Formula, Space group, System, Method, Remark, Fermi contact hyperfine parameter a of ¹¹⁵In [MHz], b(¹¹⁵In) (A∥ = a + 2b) [MHz]
bixbyite In2O3, Ia-3, "Zr on In's site next to interstitial O, charge 0, spin 1/2, on the In site with 6 O at a mean 2.19 Å, about C1 symmetry, nucleus: In with 6 O at 2.10 to 2.23 Å, 2.1 Å from the atom with the most spin", HSE06, this charge is never the stable one; the isotropic part lacks core polarization, -67.4, -1.79